Calculated properties

SiC (space group P6$_3$mc), cleavage along the (10-10) plane, 4H structure, split between atomic planes spaced by 0.89 Å, each face exposing both silicon and carbon; r2SCAN+rVV10 on r2SCAN geometries (remark: not checked against measurements); relaxed cleavage energy (sum over both faces, 1×1 cell): 6.85 J m-2; rigid W$_{sep}$ (both faces together, unrelaxed): 8.03 J m-2; peak cohesive stress in unrelaxed cleavage, approximated by the stress at r2SCAN's peak-stress opening: 57.2 GPa